At the r²SCAN level, BaGeN2 (Cmce) (at 300 K) shows a lattice thermal conductivity of 3.4 W/(m K), an isotopically pure lattice thermal conductivity of 3.4 W/(m K), a lattice thermal conductivity in 100 nm grains of 2.7 W/(m K), a lattice thermal diffusivity of 1.7 mm²/s, an isochoric heat capacity of 1.96 MJ/(m³ K) and a heat capacity weighted anharmonic linewidth percent of frequency of 2.3. According to r²SCAN, ordered W₀.₅Mo₀.₅ (Fd-3m, No. 227) (calculated at 300 K) (remark: metallic, and in good metals electrons carry most of the heat; the lattice part leaves out scattering by electrons, so may be too high) has an electronic thermal conductivity by Wiedemann Franz at 300 K of 120 W/(m K), a lattice thermal conductivity of 41 W/(m K), an isotopically pure lattice thermal conductivity of 51 W/(m K), a lattice thermal conductivity in 100 nm grains of 21 W/(m K), a lattice thermal diffusivity of 17 mm²/s, an isochoric heat capacity of 2.46 MJ/(m³ K) and a heat capacity weighted anharmonic linewidth percent of frequency of 0.11. According to r²SCAN, SnMoO₄ (I4₁md, No. 109) has a percent change of axes for 1 percent of volume (a) of 0.40 and a percent change of axes for 1 percent of volume (c) of 0.20. At the r²SCAN level, BeS (P4₂/mnm, No. 136) (calculated at 300 K) shows a lattice thermal conductivity of 67 W/(m K), an isotopically pure lattice thermal conductivity of 70 W/(m K), a lattice thermal conductivity in 100 nm grains of 31 W/(m K), a lattice thermal diffusivity of 33 mm²/s, an isochoric heat capacity of 2.02 MJ/(m³ K) and a heat capacity weighted anharmonic linewidth percent of frequency of 0.45.